Computed values

formula & system & functional & remark & initial-state O 1s core-level binding energy shift relative to the O average in the defect-free film [eV] & ΔE$_{B}$(O 1s, initial state) with respect to the same site in the defect-free cell [eV] \\
\hline
a-InGaZnO$_{4}$ obtained at a quenching rate of 270 K ps⁻¹ & O atom (bonded to 2 In, 1 Ga and 1 Zn; 2.89 Å from the defect) at an O vacancy holding one H (charge +1; as H on metal; the missing O was bonded to 2 In, 1 Ga and 1 Zn; nearest metals In at 2.0 Å, Zn at 2.2 Å, In at 2.8 Å, Ga at 3.3 Å and Ga at 3.5 Å) & DFT-r2SCAN & not checked against measurements; a learned potential made the glass; includes a lasting rearrangement of the glass; without the cell's charged background, about 0.2 eV higher per unit of positive charge; with the core hole its sign may differ & 0.50 & -0.14 \\